At the DFT-r2SCAN level, an O atom (bonded to 2 In, 1 Ga and 1 Zn; 3.54 Å from the defect) at an O vacancy holding one H (charge +1; as H on metal; the missing O was bonded to 2 In and 1 Zn; nearest metals In at 1.9 Å, In at 2.0 Å, In at 3.2 Å, Zn at 3.4 Å and In at 3.4 Å) in amorphous InGaZnO4 with a low mass density of 5.53 g cm⁻³ (remark: such values missed their lab check; a learned potential made the glass; includes a lasting rearrangement of the glass) shows a quadrupole coupling C_Q of ¹⁷O of 2.13 MHz and a field-gradient asymmetry η of 0.43.